GGA-PBEsol gives a neutral O interstitial in Ca2Zn2In (space group P4/mbm) (30-atom cell, from the pure elements) (remark: doubtful: a label or description may not fit the structure that was computed) a ΔE_f of -3.48 eV.
r²SCAN gives the neutral sulfur self-interstitial in triclinic CdSb6S8I4 (space group P-1, no. 2) (38-atom host supercell, chemical potentials taken from the elemental phases) (remark: doubtful: it includes the strain energy of another functional's geometry) a ΔE_f of 0.92 eV.
r²SCAN predicts that a neutral P vacancy in MnMoP2 (space group P63/mmc) (32-atom cell, from the pure elements) (remark: doubtful) has a ΔE_f of 2.85 eV.
SG4 gives neutral palladium on the rhodium site in rhombohedral LaRhPd2Al4 (space group R-3m, no. 166) (32-atom host supercell, chemical potentials taken from the elemental phases) (remark: doubtful: it includes the strain energy of another functional's geometry) a ΔE_f of 0.31 eV.
r2SCAN+SOC gives a neutral Sn vacancy (site 3 of 3) in Sr2MgGa3Sn4 (space group P-4m2) (30-atom cell, from the pure elements) (remark: doubtful: it includes the strain energy of another functional's geometry) a ΔE_f of 0.67 eV.
PET-OMat-S (machine-learned potential) predicts that the neutral selenium vacancy (site 2 of 3) in monoclinic Pt2Se3 (space group C2/m, no. 12) (Se-rich limit, 30-atom supercell) (remark: doubtful: it includes the strain energy of another functional's geometry) has a ΔE_f of 1.50 eV.
r²SCAN gives the neutral germanium self-interstitial in monoclinic Ge5Si2C9 (space group Pm, no. 6) (32-atom host supercell, chemical potentials taken from the elemental phases) (remark: doubtful: it includes the strain energy of another functional's geometry) a ΔE_f of 3.21 eV.
HSE gives neutral arsenic on the aluminum site (next to 2 As and 2 Sb) in monoclinic InAl4As3Sb2 (space group Cm, no. 8) (30-atom host supercell, chemical potentials taken from the elemental phases) (remark: doubtful: it includes the strain energy of another functional's geometry) a ΔE_f of 2.16 eV.
GGA-PBEsol predicts that a neutral Mn vacancy in TiMn2O6 (space group P-31m) (27-atom cell, from the pure elements) (remark: not the ground state) has a ΔE_f of 7.26 eV.
r2SCAN+D3(BJ) predicts that the neutral oxygen vacancy (3-fold site) in rhombohedral KLa2TaO6 (space group R3, no. 146) (30-atom host supercell, chemical potentials taken from the elemental phases) (remark: doubtful: the cell isn't fully relaxed) has a ΔE_f of 6.62 eV.
GGA-PBEsol gives the neutral palladium vacancy (site 4 of 7) in orthorhombic Fe3Pd13 (space group Amm2, no. 38) (Pd-rich limit, 32-atom supercell) a ΔE_f of 1.53 eV.
HSE predicts that the neutral nickel vacancy (9-fold site) in trigonal ScNiAl (space group P31m, no. 157) (27-atom host supercell, chemical potentials taken from the elemental phases) (remark: doubtful: it includes the strain energy of another functional's geometry) has a ΔE_f of 1.50 eV.
HSE predicts that neutral sulfur on the tin site (site 4 of 4) in trigonal Pb2Sn4S3Se3 (space group P3m1, no. 156) (36-atom host supercell, chemical potentials taken from the elemental phases) (remark: doubtful: it includes the strain energy of another functional's geometry) has a ΔE_f of 1.39 eV.
MACE-MPA-0 (machine-learned potential) predicts that neutral silicon on the zinc site in tetragonal SrZn4Si3 (space group P4/mmm, no. 123) (32-atom host supercell, chemical potentials taken from the elemental phases) has a ΔE_f of 0.83 eV.
optB88-vdW predicts that neutral rhodium on the zinc site in rhombohedral Sr2Rh3Zn (space group R-3m, no. 166) (24-atom host supercell, chemical potentials taken from the elemental phases) (remark: doubtful: it includes the strain energy of another functional's geometry) has a ΔE_f of 0.25 eV.
TM gives a neutral interstitial neon atom in monoclinic Au8In3 (space group C2/m, no. 12) (In-rich limit, 33-atom supercell) (remark: doubtful: it includes the strain energy of another functional's geometry) a ΔE_f of 3.62 eV.
r2SCAN+D3(BJ) gives a neutral Nb interstitial in NbMo2ReS8 (space group Imm2) (24-atom cell, from the pure elements) (remark: doubtful: the cells may differ in a second way, such as a distortion that only some of them made, so their differences needn't come from the stated change) a ΔE_f of 0.17 eV.
r2SCAN+rVV10 predicts that neutral selenium on the tungsten site in orthorhombic WSSe (space group Pnnm, no. 58) (24-atom host supercell, chemical potentials taken from the elemental phases) (remark: doubtful: it includes the strain energy of another functional's geometry) has a ΔE_f of 5.87 eV.
r²SCAN predicts that the neutral sulfur vacancy (site 1 of 3) in trigonal MgCd3S3Se (space group P3m1, no. 156) (32-atom host supercell, chemical potentials taken from the elemental phases) has a ΔE_f of 4.04 eV.
HSE predicts that a neutral Si-on-Ni antisite (4-fold site) in LaNi2Si2 (space group P4/nmm) (30-atom cell, from the pure elements) (remark: doubtful: it includes the strain energy of another functional's geometry) has a ΔE_f of -0.16 eV.
HSE predicts that neutral titanium on the germanium site in trigonal Ti6Ge2Si (space group P31m, no. 157) (54-atom host supercell, chemical potentials taken from the elemental phases) (remark: doubtful: it includes the strain energy of another functional's geometry) has a ΔE_f of 3.39 eV.
HSE gives the neutral strontium vacancy in rhombohedral SrBi2ZrO6 (space group R3, no. 146) (40-atom host supercell, chemical potentials taken from the elemental phases) a ΔE_f of 5.76 eV.
HSE gives a neutral interstitial oxygen atom in trigonal Nb4V2CN5 (space group P3m1, no. 156) (48-atom host supercell, chemical potentials taken from the elemental phases) (remark: doubtful: it includes the strain energy of another functional's geometry) a ΔE_f of 3.70 eV.
r2SCAN+D3(BJ) gives a neutral P interstitial in Y6As2PTe3 (space group P-1) (36-atom cell, from the pure elements) a ΔE_f of 1.67 eV.
AM05 gives the neutral potassium vacancy (5-fold site) in orthorhombic KAs (space group P2_12_12_1, no. 19) (K-rich limit, 32-atom supercell) (remark: doubtful: it includes the strain energy of another functional's geometry) a ΔE_f of 1.51 eV.
PET-OMat-S (machine-learned potential) predicts that neutral silver on the copper site in rhombohedral Ag2CuAl2 (space group R3m, no. 160) (35-atom host supercell, chemical potentials taken from the elemental phases) has a ΔE_f of 0.04 eV.
GGA-PBEsol predicts that a neutral N vacancy (site 2 of 6) in Ga3Al4BN8 (space group Cm) (48-atom cell, from the pure elements) has a ΔE_f of 4.07 eV.
TM gives the neutral nitrogen vacancy in tetragonal LaRuNAs (space group P4/nmm, no. 129) (32-atom host supercell, chemical potentials taken from the elemental phases) (remark: doubtful: it includes the strain energy of another functional's geometry) a ΔE_f of 1.15 eV.
HSE predicts that a neutral Y vacancy (site 1 of 2) in Y2Sc3AlN6 (space group C2) (48-atom cell, from the pure elements) (remark: doubtful: it includes the strain energy of another functional's geometry) has a ΔE_f of 9.65 eV.
LDA gives a neutral H interstitial in LaRuGe (space group P4/nmm) (24-atom cell, from the pure elements) (remark: doubtful: it includes the strain energy of another functional's geometry) a ΔE_f of -0.80 eV.
GGA-PBEsol predicts that neutral tin on the sulfur site (3-fold site) in a sheet of Sn2S3 (S-rich limit, 30-atom supercell) has a ΔE_f of 2.87 eV.
GGA-PBEsol predicts that neutral nickel on the aluminum site (next to 10 Al and 2 Ni) in orthorhombic NiAl3 (space group Pmmm, no. 47) (Ni-rich limit, 32-atom supercell) (remark: doubtful) has a ΔE_f of -1.53 eV.